According to MS1, perovskite NiLiH$_{3}$ has a N(E) within ~0.2 eV of E$_{F}$ of 0.148 states/eV per atom. At the HSE level, Ir$_{3}$Si (I4/mcm, tetragonal) shows a N(E) within ~0.2 eV of E$_{F}$ of 0.402 states/eV per atom. At the r²SCAN level, In$_{3}$B$_{2}$NAs$_{4}$ (R3m, rhombohedral) shows a N(E) within ~0.2 eV of E$_{F}$ of 0.120 states/eV per atom. According to PBEsol+SOC, Ga$_{2}$Ni$_{3}$Mn (P$\bar{3}$m1, trigonal) (ε$_{biax}$ = +0.75% in the (0001) plane) has a N(E) within ~0.2 eV of E$_{F}$ of 0.611 states/eV per atom, a largest on-site spin moment of 3.364 μ_B and a maximum magnitude of the site-projected orbital moment of 0.014 μ_B. At the r2SCAN+SOC level, ZnCuBa$_{4}$ (P4/mmm, tetragonal) shows a N(E) within ~0.2 eV of E$_{F}$ of 1.067 states/eV per atom. According to PBEsol+SOC, Zr$_{2}$As (I4/mmm, tetragonal) (under uniaxial strain of +2% in the [001] direction) has a N(E) within ~0.2 eV of E$_{F}$ of 0.616 states/eV per atom. According to DFT-LDA, Mo$_{2}$TaTi (Pmmm, orthorhombic) has a N(E) within ~0.2 eV of E$_{F}$ of 1.111 states/eV per atom and a Fermi velocity averaged over the Fermi surface of 4.815 10⁵ m/s. According to r2SCAN+rVV10, copper iron selenide (CuFeSe$_{2}$) (P$\bar{4}$m2, tetragonal) (remark: not the ground state) has a N(E) within ~0.2 eV of E$_{F}$ of 0.548 states/eV per atom, a Fermi velocity averaged over the Fermi surface of 2.914 10⁵ m/s, a DOS spin polarization near E$_{F}$ of -0.60 % and a largest on-site spin moment of 3.458 μ_B. At the HSE level, Nb2As (I4/mmm) shows a N(E) within ~0.2 eV of E$_{F}$ of 0.531 states/eV per atom. At the AM05 level, CuAl (P6/mmm, hexagonal) (under uniaxial strain of -1.2% in the [1$\bar{1}$00] direction) shows a N(E) within ~0.2 eV of E$_{F}$ of 0.304 states/eV per atom, a total energy per atom referenced to zero strain of 0.832 meV per atom and a uniaxial stress (+ tensile, − compressive) of -1.432 GPa. According to WC, Pd$_{3}$V (Pm$\bar{3}$m, cubic) (ε$_{biax}$ = +2.4% in the (111) plane) (remark: not the ground state) has a N(E) within ~0.2 eV of E$_{F}$ of 1.246 states/eV per atom, a Fermi velocity averaged over the Fermi surface of 2.107 10⁵ m/s, a DOS spin polarization near E$_{F}$ of 87.08 % and a largest on-site spin moment of 1.393 μ_B. At the DFT-LDA level, Zr$_{3}$Te (Pm$\bar{3}$n, cubic) shows a N(E) within ~0.2 eV of E$_{F}$ of 1.328 states/eV per atom.